First-principles data

Formula & Symmetry & Theory & Result \\
\hline
Cu6GeWSe8 & P63mc & r²SCAN & electrons per atom (filled shells, Cu 3d) 9.7; band centre from the valence band top (filled shells, Cu 3d) -2.39 eV; electrons per atom (filled shells, Ge 4s) 1.4; band centre from the valence band top (filled shells, Ge 4s) -9.79 eV; electrons per atom (filled shells, Ge 4p) 2.2; electrons per atom (filled shells, W 5d) 5.0 \\
CuPd3Sb & P21/m & r²SCAN & electrons per atom (filled shells, Pd 4d) 9.4; band centre from the Fermi level (filled shells, Pd 4d) -3.04 eV; electrons per atom (filled shells, Cu 3d) 9.8; band centre from the Fermi level (filled shells, Cu 3d) -2.49 eV; electrons per atom (filled shells, Sb 5s) 1.6; band centre from the Fermi level (filled shells, Sb 5s) -10.28 eV \\
GaRhSc & P-62m & r²SCAN & electrons per atom (filled shells, Sc 3d) 1.7; band centre from the Fermi level (filled shells, Sc 3d) -2.30 eV; electrons per atom (filled shells, Rh 4d) 8.4; band centre from the Fermi level (filled shells, Rh 4d) -2.71 eV; electrons per atom (filled shells, Ga 4s) 1.2; band centre from the Fermi level (filled shells, Ga 4s) -6.80 eV \\
Ca3SbP & Cmcm & r²SCAN+rVV10 & electrons per atom (filled shells, Sb 5s) 1.8; band centre from the valence band top (filled shells, Sb 5s) -8.37 eV; electrons per atom (filled shells, Sb 5p) 4.9; band centre from the valence band top (filled shells, Sb 5p) -1.49 eV; electrons per atom (filled shells, P 3p) 5.0; band centre from the valence band top (filled shells, P 3p) -1.60 eV \\
BaLaCuTe3 & Pnma & r²SCAN+rVV10 & electrons per atom (filled shells, Ba 5p) 6.0; band centre from the valence band top (filled shells, Ba 5p) -13.39 eV; electrons per atom (filled shells, La 5d) 2.0; electrons per atom (filled shells, La 4f) 0.2; band centre from the valence band top (filled shells, La 4f) -1.21 eV; electrons per atom (filled shells, Cu 3d) 9.8 \\
NbBaF7 & Pa-3 & r²SCAN & electrons per atom (filled shells, Ba 5p) 6.0; band centre from the valence band top (filled shells, Ba 5p) -8.20 eV; electrons per atom (filled shells, Nb 4d) 2.1; band centre from the valence band top (filled shells, Nb 4d) -3.36 eV; electrons per atom (filled shells, F 2p) 5.6; band centre from the valence band top (filled shells, F 2p) -1.54 eV \\
Ir5RhLa8 & I-4 & r²SCAN & electrons per atom (filled shells, Ir 5d) 8.1; band centre from the Fermi level (filled shells, Ir 5d) -2.27 eV \\
Ga2YLaO6 & Pmc21 & r²SCAN & electrons per atom (filled shells, La 5d) 1.1; band centre from the valence band top (filled shells, La 5d) -2.32 eV; electrons per atom (filled shells, La 4f) 0.2; band centre from the valence band top (filled shells, La 4f) -1.45 eV; electrons per atom (filled shells, Y 4d) 1.1; band centre from the valence band top (filled shells, Y 4d) -2.39 eV \\
Sc2SnGe & P21/m & r²SCAN & electrons per atom (filled shells, Ge 4s) 1.4; band centre from the Fermi level (filled shells, Ge 4s) -8.85 eV; electrons per atom (filled shells, Ge 4p) 3.2; band centre from the Fermi level (filled shells, Ge 4p) -2.85 eV \\
SnZr2Sc & Cmcm & r²SCAN & electrons per atom (filled shells, Sc 3d) 1.7; band centre from the Fermi level (filled shells, Sc 3d) -1.50 eV; electrons per atom (filled shells, Zr 4d) 3.1; band centre from the Fermi level (filled shells, Zr 4d) -1.36 eV; electrons per atom (filled shells, Sn 5s) 1.4; band centre from the Fermi level (filled shells, Sn 5s) -7.62 eV \\
In4LaCa3 & R-3m & r²SCAN & electrons per atom (filled shells, La 5d) 2.4; band centre from the Fermi level (filled shells, La 5d) -2.03 eV; electrons per atom (filled shells, La 4f) 0.1; band centre from the Fermi level (filled shells, La 4f) -0.91 eV; electrons per atom (filled shells, In 5s) 1.5; band centre from the Fermi level (filled shells, In 5s) -5.36 eV \\
LaSc4Al5 & P4/mmm & r²SCAN & electrons per atom (filled shells, La 5d) 2.4; band centre from the Fermi level (filled shells, La 5d) -1.93 eV; electrons per atom (filled shells, La 4f) 0.2; band centre from the Fermi level (filled shells, La 4f) -0.99 eV; electrons per atom (filled shells, Sc 3d) 2.0; band centre from the Fermi level (filled shells, Sc 3d) -1.84 eV \\
W2AmRbO8 & C2/c & r²SCAN & electrons per atom (filled shells, W 5d) 3.1; band centre from the valence band top (filled shells, W 5d) -5.65 eV; electrons per atom (filled shells, O 2p) 4.8; band centre from the valence band top (filled shells, O 2p) -3.95 eV \\
Sn2Zn2Ba & I4/mmm & r²SCAN & electrons per atom (filled shells, Ba 5p) 6.0; band centre from the Fermi level (filled shells, Ba 5p) -13.86 eV; electrons per atom (filled shells, Zn 3d) 10; band centre from the Fermi level (filled shells, Zn 3d) -7.55 eV; electrons per atom (filled shells, Sn 5s) 1.7; band centre from the Fermi level (filled shells, Sn 5s) -7.14 eV \\
In5Pt2Sr & Immm & r²SCAN & electrons per atom (filled shells, Pt 5d) 9.1; band centre from the Fermi level (filled shells, Pt 5d) -3.43 eV; electrons per atom (filled shells, In 5s) 1.1; band centre from the Fermi level (filled shells, In 5s) -5.79 eV; electrons per atom (filled shells, In 5p) 2.1; band centre from the Fermi level (filled shells, In 5p) -3.40 eV \\
RuNa3O4 & C2/m & r²SCAN & electrons per atom (filled shells, Ru 4d) 5.6; band centre from the valence band top (filled shells, Ru 4d) -4.10 eV; electrons per atom (filled shells, O 2p) 5.0; band centre from the valence band top (filled shells, O 2p) -2.85 eV \\